Computed values

HSE06 run on titanium molybdenum antimonide Ti3Mo3Sb2 [R32] finished: volume = 16.4 Å³/atom